Computed values

Crystal & Space group & Case & Theory & Remark & Result \\
\hline
SiC & P63mc & Ta on Si's site at the Si core of the basal 30° Shockley partial, 4H polytype, Burgers vector 1/3⟨1-100⟩, line along ⟨11-20⟩, glide plane (0001), core structure: glide set, with its core atoms paired along the line, one defect per 12.3 Å of line & r²SCAN & this method missed its lab check in Si & binding energy to the dislocation in charge state +1 (positive = attractive) 0.74 eV; binding energy to the dislocation in charge state 0 (positive = attractive) 1.15 eV \\
β-Si3N4 & P63/m & P on Si's site next to interstitial O, net spin 1 μB at charge -2 and 0 μB at charge -3, in a metastable form at charge -2 & r²SCAN & it has rearranged away from the named sites; one charge is never the lowest (negative U); this method missed its lab check & ε(2-/3-) − Ev 2.59 eV; Ec − ε(2-/3-) 2.40 eV \\
amorphous In2O3 (a-In2O3) & - & O atom (neighbours In at 2.10 Å (which has 5 O), In at 2.16 Å (6 O), In at 2.19 Å (6 O)), quenched configuration 2, free of defects, after an energy-lowering rearrangement, broadening width 1 eV, measured ZnO peak used as the energy calibration standard & r²SCAN with a full core hole & not checked against measurements; a learned potential made the glass & O K-edge σ_abs at peak 1 of 2 0.73 Mb; X-ray absorption cross-section σ at the 2nd of 2 O K-edge peaks 0.90 Mb \\
reaction MoCp(CO)2(NO)* → MoCp(CO)2* + NO* on Mo(110) precovered with 11.4 O per nm² & - & cell cross-section 1.75 nm^2 & r²SCAN+rVV10//rev-vdW-DF2 & the same calculation in rev-vdW-DF2 missed its lab check on clean surfaces' barriers; the layer rearranges into a higher form than its reference, and a lower one may exist; the layer has a lower arrangement that the search missed & Ea from the adsorbed reactant 0.89 eV \\
bare wurtzite ZnO(10-10) & - & ordered monolayer of the phosphonic acid C12H24F3O3P (R-PO(OH)2 → RPO3H* + H*, R = 12,12,12-trifluorododecyl, H* on a surface anion), 3.98 molecules per nm², 2 per cell & r²SCAN+rVV10 on rev-vdW-DF2 geometries & not checked against measurements; protons moved, so the layer isn't quite the equation's product & ΔE_rxn per molecule (vs uncoated surface + gas, negative if favourable) -4.11 eV \\
SiO2(101) (α-cristobalite, 4.9 single silanols/nm²) & - & reaction O-AlMe(OiPr)* + NH2 → O-Al(OiPr)(CH2)* + NH3 (hydrogen abstraction by a radical; following O-H* + AlMe2(OiPr) → O-AlMe(OiPr)* + CH4; the grafted Al is bonded to one O and one OH of the surface), slab area 1.63 nm² per cell & rev-vdW-DF2//r²SCAN+rVV10 & not checked against measurements & ΔE_ads of the pre-reaction complex (negative when bound) -0.77 eV \\
one Mg atom on a free-standing 1H-MoSe2 sheet with a MoSe3 vacancy complex cut from the top side, three Se neighbours of the missing Mo being absent & - & at the transition state for crossing the sheet & r²SCAN+rVV10 & - & Δz from the sheet mid-plane (positive upward) -0.34 Å; atoms-in-molecules (AIM) charge on Mg 1.59 e; μ_Mg (Hirshfeld) 0.00 μB; N↑ − N↓ 0.0 μB; shortest Mg–Se distance d_min 2.45 Å; deformation energy of the sheet 1.06 eV \\
thermally activated ALD of Ir on the (111) face of iridium by dosing bis(ethene)(cyclopentadienyl)iridium, then O2 and finally NH3 in each cycle & - & doses: 10 Pa for 2 s then 100 Pa for 10 s then 100 Pa for 10 s, with 5 s purges & a mean-field microkinetic model on rev-vdW-DF2 (worse than guessing on published processes) & this model missed its lab check; the model has no sink for the precursor's carbon, so any that stays limits growth; no growth of Ir, with solid C favoured; that may be false, as this functional puts deposition too far uphill & net Ir GPC at 200 °C 0.00 atoms/nm² \\
Ge(100)-(2×1), with one SH and one H on each dimer, and every SH on the same side of the row & - & those unreacted Ge-H bonds that were held in place (4 per cell) around the step S-H* + Hf(NMe2)4 → S-Hf(NMe2)3* + HNMe2, 1.3 nm² cell & finite-field PBEsol & not checked against measurements; the product may have lower forms; each bond is taken as a local mode & total IR intensity of their stretching modes after the reaction step (electric field normal to the surface) 29 km/mol \\
cubic ZnS & - & Er incorporated on the Zn sublattice (ErZn) & HSE06 & - & nearest-neighbour distance dNN of Er (neighbour: S), charge +1 2.55 Å; Δr(Er) from the lattice site, q = +1 0.10 Å \\
Mo3Si & Pm-3n & Br migration by the interstitial mechanism, at the highest saddle for diffusion in three dimensions, Br next to 3 Mo and 2 Si & r²SCAN & - & ħω of Br (softer of two modes perpendicular to the path, fixed host) 37 meV; higher vibrational energy ħω of Br perpendicular to the migration path (host atoms fixed) 37 meV \\
Ru & P6_3/mmc, no. 194 & interstitial hydrogen atom paired with a substitutional sulfur atom on the ruthenium site, 96-site cell, 2.42 Å separation, no common host neighbours, H with 5 Ru neighbours & r²SCAN & - & change in total relaxation volume on association of the two defects 0.5 Å3; largest shift in position of any host atom 0.14 Å; partial charge on hydrogen from Bader analysis -0.21 e; closest H-Ru contact 1.90 Å; partial charge on sulfur from Bader analysis -0.50 e; closest S-Ru contact 2.22 Å \\
transition state for the gas-phase protolysis reaction Si(CH3)2(OCH3)2 + CH3OH → Si(CH3)(OCH3)3 + CH4 & - & on the singlet potential energy surface & ωB97X-D3(BJ) & - & length of the Si-C bond being cleaved 2.19 Å; Mayer bond order of the breaking Si–C bond 0.72; length of the H-O bond being cleaved 1.11 Å; Mayer bond order of the breaking H–O bond 0.56; length of the developing silicon–oxygen bond 1.86 Å; Mayer bond order of the forming Si-O bond 0.63 \\
amorphous Ga2O3 (a-Ga2O3) & - & O atom (bonded to 3 Ga; 2.44 Å from the defect) at an O vacancy holding one H (charge -1; as H on metal; the missing O was bonded to 3 Ga; nearest metals Ga at 1.9 Å, Ga at 2.0 Å, Ga at 2.2 Å, Ga at 3.0 Å and Ga at 3.2 Å) & r²SCAN & not checked against measurements; a learned potential made the glass; metals trap two of the electrons; without the cell's charged background, about 0.2 eV higher per unit of positive charge; with the core hole its sign may differ & initial-state O 1s binding energy relative to the average for oxygen in the defect-free film -0.15 eV; initial-state oxygen 1s core-electron binding energy minus that of the same atom without the defect 0.32 eV \\
the reaction Al(CH3CH(CH2)CH3)2(Cp)* → Al(CH3CH(CH2)CH3)(Cp)* + CH3CH(CH2)CH3* on Al/Ru-terminated RuAl(110) & - & - & harmonic transition-state theory on optB88-vdW//rev-vdW-DF2 & the same calculation in rev-vdW-DF2 missed its lab check on barriers; an adsorbate's ring lies on the surface, and has nearly left its metal; the barrier may be too low, as DFT didn't follow the whole path & log10 of the forward rate constant in s⁻¹ at 200 °C 6.5; log10 of the forward rate constant in s⁻¹ at 300 °C 7.7; log10 of the forward rate constant in s⁻¹ at 400 °C 8.5; log10 of the site-normalized backward rate constant in s⁻¹ at unit coverages, 300 °C 6.6 \\
Si & - & substitutional Au next to vanadium in an interstitial position, spin state with total moment 1 μB for defect charge +1 and 2 μB for defect charge 0 & r²SCAN & may be a broken-symmetry spin state; this method missed its lab check & ε(+/0) − Ev 0.12 eV; donor ionization energy (+/0) 0.65 eV \\
antipolar orthorhombic (Pbca) Hf0.5Zr0.5O2 with Se on 1.56% of the anion sites & - & fully relaxed, single Hf16Zr16O63Se SQS & LDA & not checked against measurements & energy relative to the polar orthorhombic Pca2_1 phase -17.1 meV per formula unit \\
amorphous Ga-Zn-O with Ga:Zn = 2:1 & - & Ga atom (with a share of the trapped electrons; neighbours O at 1.86, 1.88 and 1.96 Å; nearest metal Ga at 2.46 Å; 1.48 Å from the defect) at an O vacancy (charge 0; the missing O was bonded to 3 Ga; nearest metals Ga at 1.5 Å, Ga at 1.9 Å, Ga at 2.2 Å, Ga at 3.1 Å and Zn at 3.4 Å) & r²SCAN & not checked against measurements; a learned potential made the glass; includes a lasting rearrangement of the glass; with the core hole its sign may differ & initial-state Ga 1s binding energy relative to the average for gallium in the defect-free film 0.02 eV; initial-state gallium 1s core-electron binding energy minus that of the same atom without the defect -0.14 eV \\
tungsten silicide (WSi2) & I4/mmm, no. 139 & F in an interstitial position (F(i)), HF and H2 partial pressures of 1 bar each, compound formation neglected & r²SCAN & not checked against measurements & log₁₀ solubility of F (F/host atomic ratio) at 100 °C -80.4; log₁₀ solubility of F (F/host atomic ratio) at 400 °C -46.5; log₁₀ solubility of F (F/host atomic ratio) at 800 °C -30.7 \\
CuAu-I GaAlAs2 & - & K incorporated on the Al sublattice (KAl), ordered alloy & DD-RSH-CAM & - & ε(-/2-) − Ev 1.06 eV; Ec − ε(-/2-) 0.95 eV \\
wurtzite AlN & P63mc & Au on Al's site, charge 0, spin 1, about C1 symmetry, nucleus: Al with 4 N at 1.87 to 1.89 Å, 3.22 Å from the atom with the most spin & HSE06 & the isotropic part lacks core polarization & smallest-magnitude principal value of the ²⁷Al hyperfine tensor -6.62 MHz; aluminum-27 A-tensor principal value ranked second by magnitude -7.41 MHz; principal ²⁷Al hyperfine coupling of largest magnitude -7.90 MHz \\
the aqueous cleavage of the Si-O bond of SiF3-OSi(OH)3 (a cluster model of SiO2) by H3PO4 & - & 6 further explicit waters, etchant at 1 mol/L, associative path & ωB97M-V/SMD//B3LYP-D4 & this method missed its lab check & Gibbs free energy of TS4 (Si–O cleavage and H transfer) relative to the separated reactants at 25 °C 38.3 kJ/mol; free energy of the product complex with respect to the isolated reactants at 25 °C 19.2 kJ/mol \\
near-interface V_Al, SiO2 on the polar faces of Al0.25Ga0.75N & - & 3.9 Å into the Al0.25Ga0.75N from interface 2, the N face, (000-1), of Al0.25Ga0.75N against SiO2, at a site bonded to 4 N, Fermi level at the VBM of Al0.25Ga0.75N, against fcc Al & HISS & one site in one model; the defect moves or rebonds away from this site; not converged with the cell's size; a hybrid's energy for a metal is a doubtful reference; not checked against measurements & formation energy of the defect with charge q = +4 5.60 eV; formation energy of the defect with charge q = +3 6.02 eV; formation energy of the defect with charge q = +2 7.54 eV \\
Ag & Fm-3m, no. 225 & S_i at the pure edge dislocation, b = (1/2)⟨110⟩,, b = 1/2⟨110⟩, line direction ⟨112⟩, slip plane (111), defect spacing of 9.9 Å along the line & RPBE on PBEsol geometries & the same calculation in r2SCAN missed its lab check & Eb to the dislocation, positive if attractive 0.91 eV \\
aqueous [VOF(OH)3]²⁻ & - & distorted square pyramidal, doublet & ωB97M-V/SMD//B3LYP-D4 with no outer waters & - & highest occupied orbital eigenvalue εH -8.442 eV; LUMO eigenvalue (state may have diffuse character) 0.971 eV; implicit solvation energy -930.1 kJ/mol; μ (center-of-mass origin) 2.43 D \\
Al2O3-covered Al0.25Ga0.75N(0001) & - & Al atom (bonded to 4 O at 1.75 to 1.78 Å; 2.2 Å from the defect's centre; 4.4 Å into the amorphous Al2O3 from the interface at the Ga face (0001) of Al0.25Ga0.75N) at interstitial H (charge +1; 4.9 Å into the amorphous Al2O3 from the interface at the N face (000-1) of Al0.25Ga0.75N) in a stack & HSE06 ΔSCF & atoms' shifts narrowly missed their lab check; one small model of the interface; the glass has partly ordered; the frozen core made Al's shifts 12% off in test molecules & Al 2p core-level shift relative to the same atom in the defect-free structure 1.22 eV \\
amorphous 2:1:2 indium-gallium-zinc oxide & - & O atom (bonded to 2 In and 1 Zn; 3.60 Å from the defect) at two interstitial H from a split H2 (charge 0; as one H on metal and a hydroxyl; the metals nearest to either H are In at 1.9 Å, Zn at 2.4 Å, Zn at 2.4 Å, Zn at 2.5 Å and Zn at 2.5 Å) & r²SCAN & not checked against measurements; a learned potential made the glass; with the core hole its sign may differ & initial-state O 1s binding energy relative to the average for oxygen in the defect-free film -0.30 eV; initial-state oxygen 1s core-electron binding energy minus that of the same atom without the defect 0.08 eV \\
gas-phase abstraction TS for SiCl(CH3)3 + Br → SiCl(CH2)(CH3)2 + HBr & - & on the S = 1/2 spin surface & ωB97X-D3(BJ) & - & abs(ν_imag) 82 cm⁻¹; q_Hirshfeld (first reactant fragment) 0.14 e; sum of atomic spin populations over the first reactant 0.86 \\
solid BNH3F3 & - & molecular crystal, space group Pbca, 8 formula units per primitive cell & r²SCAN-D4//rev-vdW-DF2 & the same calculation in rev-vdW-DF2 missed its lab check on differences between like compounds; melting and decomposition are ignored; the molecule's bonding changes as it leaves the crystal & base-10 logarithm of the vapor pressure in Pa at 25 °C -6.4; base-10 logarithm of the vapor pressure in Pa at 175 °C 0.5; base-10 logarithm of the vapor pressure in Pa at 225 °C 1.9; base-10 logarithm of the vapor pressure in Pa at 275 °C 3.0; temperature for a sublimation pressure of 1 Torr 508 K \\
tungsten carbide (W2C) & P-31m, no. 162 & N bound to the W vacancy, N coordinated by 5 W and 2 C, vacancy formation energy included, N from NH3 releasing H2, removed W referenced to elemental W & PBEsol on rescaled r²SCAN geometries & not checked against measurements & E_sol (no ZPE) 2.79 eV; solution energy with zero-point vibrational energy (ZPVE) evaluated at the r2SCAN level 2.39 eV \\
single oxygen adatom on a bare GaAs(110) surface & - & - & transition-state theory on PBEsol with r²SCAN+rVV10's prefactor & the same calculation in r2SCAN+rVV10 missed its lab check on barriers; the saddle lies beneath the surface & adatom hop rate per path along the easy diffusion direction at 25 °C 1.1e-16 s⁻¹; adatom hop rate per path along the easy diffusion direction at 100 °C 6.8e-11 s⁻¹; adatom hop rate per path along the easy diffusion direction at 250 °C 0.00029 s⁻¹; adatom hop rate per path along the easy diffusion direction at 400 °C 1.4 s⁻¹ \\
single Ru adatom at a square-microfacet (A-type) step on the Os(0001) surface & - & - & transition-state theory on RPBE with r²SCAN+rVV10's prefactor & the same calculation in r2SCAN+rVV10 missed its lab check on barriers & per-path rate constant for adatom hopping on the terrace at 25 °C 12 s⁻¹; per-path rate constant for adatom hopping on the terrace at 100 °C 2400 s⁻¹; per-path rate constant for adatom hopping on the terrace at 250 °C 1.1e+06 s⁻¹; per-path rate constant for adatom hopping on the terrace at 400 °C 3.1e+07 s⁻¹ \\